Task: estimate the r2SCAN result for PdMo3Ti4 in Pmmm, orthorhombic.
Answer: unscreened plasma energy of free electrons 5.44 eV, least unscreened plasma energy over polarisations 4.26 eV, lowest plasmon 10.75 eV, plasmonic quality −ε1/ε2 at 633 nm 0.18, sunlight absorbed by an opaque piece 34 % and daylight through a 10 nm film 20 %

Task: estimate the r2SCAN result for AlPd3Ca in Cm, monoclinic.
Answer: unscreened plasma energy of free electrons 3.93 eV, least unscreened plasma energy over polarisations 3.33 eV, lowest plasmon 9.92 eV, plasmonic quality −ε1/ε2 at 633 nm 0.32, sunlight absorbed by an opaque piece 41 % and daylight through a 10 nm film 32 %

Q: What does r2SCAN give for Al2Cu4La3 in C2/m, monoclinic?
A: The unscreened plasma energy of free electrons is 3.24 eV, the least unscreened plasma energy over polarisations is 2.75 eV, the lowest plasmon is 12.27 eV, the plasmonic quality −ε1/ε2 at 633 nm is 0.58, the sunlight absorbed by an opaque piece is 36 % and the daylight through a 10 nm film is 30 %.

Task: estimate the r2SCAN result for Pd2RhSe2 in Ibam.
Answer: unscreened plasma energy of free electrons 3.34 eV, least unscreened plasma energy over polarisations 3.24 eV, lowest plasmon 19.10 eV, sunlight absorbed by an opaque piece 42 %, daylight through a 10 nm film 21 % and width of hyperbolic range 0.00 eV

Q: What does r2SCAN give for Sn3Cd3La2 in Pmmm, orthorhombic?
A: The unscreened plasma energy of free electrons is 4.81 eV, the least unscreened plasma energy over polarisations is 4.71 eV, the lowest plasmon is 12.08 eV, the plasmonic quality −ε1/ε2 at 633 nm is 0.80, the sunlight absorbed by an opaque piece is 30 % and the daylight through a 10 nm film is 26 %.

Task: estimate the r2SCAN result for Zn10AuPt4 in R-3m, rhombohedral.
Answer: unscreened plasma energy of free electrons 6.60 eV, least unscreened plasma energy over polarisations 5.48 eV, lowest plasmon 7.43 eV, plasmonic quality −ε1/ε2 at 633 nm 1.4, sunlight absorbed by an opaque piece 23 % and daylight through a 10 nm film 27 %

Q: What does r2SCAN give for ScHfRu2 in P4/mmm?
A: The unscreened plasma energy of free electrons is 6.07 eV, the least unscreened plasma energy over polarisations is 5.82 eV, the lowest plasmon is 12.56 eV, the sunlight absorbed by an opaque piece is 46 %, the daylight through a 10 nm film is 25 % and the width of hyperbolic range is 0.00 eV.

Task: estimate the r2SCAN result for Pd5AuSi in P4/mmm.
Answer: unscreened plasma energy of free electrons 5.69 eV, least unscreened plasma energy over polarisations 4.66 eV, plasmonic quality −ε1/ε2 at 633 nm 0.40, sunlight absorbed by an opaque piece 37 %, daylight through a 10 nm film 29 % and width of hyperbolic range 0.00 eV

Q: What does r2SCAN give for Al3Au2NiHf3 in P-62m, hexagonal?
A: The unscreened plasma energy of free electrons is 2.59 eV, the least unscreened plasma energy over polarisations is 1.95 eV, the lowest plasmon is 15.96 eV, the sunlight absorbed by an opaque piece is 44 %, the daylight through a 10 nm film is 22 % and the width of hyperbolic range is 0.00 eV.

Task: estimate the r2SCAN result for InY3N in P63/mmc, hexagonal.
Answer: unscreened plasma energy of free electrons 1.36 eV, least unscreened plasma energy over polarisations 1.26 eV, lowest plasmon 12.81 eV, sunlight absorbed by an opaque piece 53 %, daylight through a 10 nm film 35 % and width of hyperbolic range 0.00 eV

Q: What does r2SCAN give for ZnIrMgSi in P-3m1, trigonal?
A: The unscreened plasma energy of free electrons is 5.35 eV, the least unscreened plasma energy over polarisations is 0.89 eV, the lowest plasmon is 17.83 eV, the sunlight absorbed by an opaque piece is 50 %, the daylight through a 10 nm film is 38 % and the width of hyperbolic range is 0.35 eV.

Task: estimate the r2SCAN result for ordered ZrSn0.5Ge0.5Te in P-4m2, tetragonal.
Answer: unscreened plasma energy of free electrons 1.83 eV, least unscreened plasma energy over polarisations 0.84 eV, lowest plasmon 17.25 eV, sunlight absorbed by an opaque piece 51 %, daylight through a 10 nm film 22 % and width of hyperbolic range 0.35 eV